First-principles data

MgLa₃O (Pm3̄m, #221), neutral oxygen vacancy (V_O), vs. pure elements, 40 atoms/cell by MACE-MPA-0 (machine-learned potential) => formation energy 6.71 eV
HfTa₃C₃ (R3m, #160), niobium substituting for tantalum (Nb_Ta) (site 3 of 3), 1 out of 12 by BEEF-vdW (remark: doubtful: it includes the strain energy of another functional's geometry) => substitution energy 0.06 eV
NaTaBr6 (C2/m), sheet, 1 layer by vdW-DF-cx (remark: doubtful: it includes the strain energy of another functional's geometry) => formation energy -1.29 eV per atom
Y₂SnC (P6₃/mmc, #194), (112̄0) surface, 5.4 Å thick film by r2SCAN (remark: doubtful) => density of states within about 0.2 eV of the Fermi level 0.413 states/eV per atom